LaYPd6 [P4/mmm] by r2SCAN → D_calc 10.08 g cm⁻³, decomposition energy (negative if stable) -1 meV atom⁻¹, cohesive energy Ec 4.93 eV/atom, total density of states (TDOS) at EF 0.25 per eV per atom
Sn5Sb6 [R-3m] by r2SCAN → D_calc 6.75 g cm⁻³, decomposition energy (negative if stable) 33 meV atom⁻¹, cohesive energy Ec 2.85 eV/atom, total density of states (TDOS) at EF 0.37 per eV per atom
PbLa2ZrO7 [Imma] by r2SCAN → D_calc 7.03 g cm⁻³, decomposition energy (negative if stable) 7 meV atom⁻¹, cohesive energy Ec 6.34 eV/atom
marcasite-type FeSe2 [Pnnm] by r2SCAN+rVV10 → D_calc 7.27 g cm⁻³, decomposition energy (negative if stable) -44 meV atom⁻¹, cohesive energy Ec 3.78 eV/atom [measured: density 7.134 g/cm³ (ferroselite, 298 K, X-ray cell volume)]
FeCu2Al2 [I4/mmm], no spin by r2SCAN → D_calc 6.59 g cm⁻³, cohesive energy Ec 4.14 eV/atom, total density of states (TDOS) at EF 0.277 per eV per atom
BaMn3Co8Ge3As2 [P4/nmm] by r2SCAN → D_calc 7.73 g cm⁻³, decomposition energy (negative if stable) 12 meV atom⁻¹, cohesive energy Ec 4.30 eV/atom, total density of states (TDOS) at EF 0.31 per eV per atom
Mg3B4 [R-3m] by r2SCAN → D_calc 2.44 g cm⁻³, decomposition energy (negative if stable) 4 meV atom⁻¹, cohesive energy Ec 4.42 eV/atom, total density of states (TDOS) at EF 0.23 per eV per atom
Y2Fe3Si5 [P4/mnc] by r2SCAN → D_calc 5.52 g cm⁻³, decomposition energy (negative if stable) 6 meV atom⁻¹, cohesive energy Ec 5.11 eV/atom, total density of states (TDOS) at EF 0.26 per eV per atom
ordered In0.5Al0.5N [Pna2_1] by r2SCAN+rVV10 → D_calc 5.57 g cm⁻³, decomposition energy (negative if stable) 10 meV atom⁻¹, cohesive energy Ec 4.90 eV/atom
EuW18S35 [P3m1] by r2SCAN+rVV10 → D_calc 7.67 g cm⁻³, decomposition energy (negative if stable) 54 meV atom⁻¹, cohesive energy Ec 5.74 eV/atom
AgCuAl2O4 [R-3m] by r2SCAN+rVV10 → D_calc 5.79 g cm⁻³, decomposition energy (negative if stable) 32 meV atom⁻¹, cohesive energy Ec 5.55 eV/atom
Cs2CuSbO4 [P2_1/m] by r2SCAN → D_calc 4.69 g cm⁻³, decomposition energy (negative if stable) 54 meV atom⁻¹, cohesive energy Ec 3.83 eV/atom
CsTa16Te3Se5 [Cm] by r2SCAN+rVV10 → D_calc 10.42 g cm⁻³, decomposition energy (negative if stable) 47 meV atom⁻¹, cohesive energy Ec 6.59 eV/atom, total density of states (TDOS) at EF 0.63 per eV per atom
GaSb5 [P3m1] by r2SCAN+rVV10 → D_calc 6.28 g cm⁻³, decomposition energy (negative if stable) 46 meV atom⁻¹, cohesive energy Ec 2.86 eV/atom, total density of states (TDOS) at EF 0.29 per eV per atom
Bi26ThTe11Se8S3 [R3] by vdW-DF-cx → D_calc 8.32 g cm⁻³, decomposition energy (negative if stable) 56 meV atom⁻¹, total density of states (TDOS) at EF 0.23 per eV per atom
antifluorite Li2O by r2SCAN → D_calc 2.08 g cm⁻³, decomposition energy (negative if stable) -734 meV atom⁻¹, cohesive energy Ec 3.98 eV/atom [measured: density 2.013 g/cm³ (298 K), cohesive energy 279.7 kcal/mol (experimental atomization energy per formula unit)]
BiRuSe [P2_1/c] by r2SCAN → D_calc 10.15 g cm⁻³, decomposition energy (negative if stable) -39 meV atom⁻¹, cohesive energy Ec 4.00 eV/atom
Pt3Hg2Ga [P6/mmm] by r2SCAN → D_calc 14.89 g cm⁻³, decomposition energy (negative if stable) 11 meV atom⁻¹, cohesive energy Ec 3.82 eV/atom, total density of states (TDOS) at EF 0.32 per eV per atom
PtAlTe [P2_1/c] by r2SCAN+rVV10 → D_calc 9.31 g cm⁻³, decomposition energy (negative if stable) 108 meV atom⁻¹, cohesive energy Ec 4.76 eV/atom
La4YAu2Bi [C2/m] by r2SCAN+rVV10 → D_calc 8.60 g cm⁻³, decomposition energy (negative if stable) 59 meV atom⁻¹, cohesive energy Ec 4.68 eV/atom, total density of states (TDOS) at EF 0.90 per eV per atom
InAl2P3 [Cc] by r2SCAN → D_calc 3.29 g cm⁻³, decomposition energy (negative if stable) 3 meV atom⁻¹, cohesive energy Ec 3.92 eV/atom
Au5In6Se12I [Fmm2] by HSEsol → D_calc 6.56 g cm⁻³
Ge2TaMoN5 [P-6m2] by r2SCAN → D_calc 7.95 g cm⁻³, decomposition energy (negative if stable) 74 meV atom⁻¹, cohesive energy Ec 5.55 eV/atom, total density of states (TDOS) at EF 0.09 per eV per atom
TaNCl2 [C2/m] by r2SCAN+rVV10 → D_calc 5.29 g cm⁻³, decomposition energy (negative if stable) 3 meV atom⁻¹, cohesive energy Ec 5.46 eV/atom
CoTa2F12·2H2O [P-1] by r2SCAN+rVV10 → D_calc 4.43 g cm⁻³, decomposition energy (negative if stable) 10 meV atom⁻¹, cohesive energy Ec 4.91 eV/atom
Ac2O3 [Pnma] by r2SCAN+rVV10 → D_calc 9.48 g cm⁻³, decomposition energy (negative if stable) 102 meV atom⁻¹, cohesive energy Ec 6.78 eV/atom [measured: Ac2O3 (P-3m1): density 9.19 g/cm³ (printed as specific gravity)]
Mn4Co4Rh4SnSb3 [Cmmm] by r2SCAN → D_calc 9.63 g cm⁻³, decomposition energy (negative if stable) 55 meV atom⁻¹, cohesive energy Ec 4.37 eV/atom, total density of states (TDOS) at EF 0.20 per eV per atom
Ni2SnSb [P-6m2] by r2SCAN → D_calc 8.74 g cm⁻³, decomposition energy (negative if stable) -9 meV atom⁻¹, cohesive energy Ec 4.03 eV/atom, total density of states (TDOS) at EF 0.49 per eV per atom
K3BaTa2W2O12 [Pn-3m] by r2SCAN → D_calc 7.71 g cm⁻³, decomposition energy (negative if stable) 48 meV atom⁻¹, cohesive energy Ec 6.22 eV/atom, total density of states (TDOS) at EF 0.20 per eV per atom
Li3Sb(OH)6Cl2 [C2] by r2SCAN+rVV10 → D_calc 2.69 g cm⁻³, decomposition energy (negative if stable) 33 meV atom⁻¹, cohesive energy Ec 3.82 eV/atom
Zr19O4N17 [P3m1] by PBEsol → D_calc 7.07 g cm⁻³, decomposition energy (negative if stable) 62 meV atom⁻¹, total density of states (TDOS) at EF 0.14 per eV per atom
Th6Pd16In7 [Fm-3m] by r2SCAN → D_calc 11.09 g cm⁻³, decomposition energy (negative if stable) 78 meV atom⁻¹, cohesive energy Ec 4.81 eV/atom, total density of states (TDOS) at EF 0.61 per eV per atom